When orthorhombic C₂Hf₃N₂Ti (Pmm2) is calculated with PBEsol+DMFT, the largest lasting moment of a d shell in the paramagnet is 0.083 μB, the largest instantaneous moment of a d shell is 1.499 μB and the mass enhancement of the quasiparticles is 1.067. We ran SOGGA on tetragonal InZn₃ (I4/mmm) (same cell size and shape as Pd₃In) and found that its density of states within about 0.2 eV of the Fermi level is 0.279 states/eV per atom. When CsSbTeO6 (P312) is calculated with r²SCAN (remark: without LO-TO splitting), the highest zone-center phonon frequency is 680 cm⁻¹. When trigonal HgMg₂Se₆Zn₃ (P3m1) is calculated with PET-OMat-S (machine-learned potential), the bulk modulus is 48 GPa. We ran GGA-PBEsol on BaAgZnAs2 (I-4m2) and found that its volume is 22.3 Å³ per atom. When NaSnSb (R3m) is calculated with DFT-LDA, the calculated band gap is 0.00 eV. When monoclinic Li₂PbSe₄Th (P2/m) is calculated with GGA-PBEsol, the mean electron effective mass is 0.75 electron masses. When orthorhombic AgCoCuNi (Pmm2) is calculated with optB88-vdW, the net magnetic moment is 0.50 μB per atom. We ran r²SCAN on NbNi5 (P-62m) and found that its calculated band gap is 0.00 eV. When orthorhombic Ir₂Mn (Cmmm) is calculated with MACE-MPA-0 (machine-learned potential), the lowest optical phonon at the zone centre (negative if imaginary) is 96.70 cm⁻¹. When tetragonal Al₄Cu₅Ta (P4/mmm) is calculated with GGA-PBEsol, the volume is 13.2 Å³ per atom. We ran r²SCAN on tetragonal Cu₂HfSi₂ (I4/mmm) and found that its resistivity at 300 K is 26.5 μΩ cm.